Simulation summary

ZrTi3O8 in P-4m2, -3% uniaxial strain along [001] / PET-MAD-S 1.6 (machine-learned potential) / elastic strain energy: 4.353 meV per atom / uniaxial stress (+ tensile, − compressive): -3.919 GPa
tetragonal ordered Cd$_{0.5}$Hg$_{0.5}$Se in P-4m2 / Stillinger-Weber (force field) (remark: without LO-TO splitting) / highest Γ-point phonon frequency: 243 cm^-1
S$_{2}$Ta, nanosheet / PBEsol / near-Fermi-level density of states (DOS, window half-width ≈ 0.4 eV): 0.428 states/eV per atom / max. Γ phonon freq. (computed cell): 375.8 cm^-1
KNbO3 in P4mm / B3PW91 / computed electronic band gap: 3.1 eV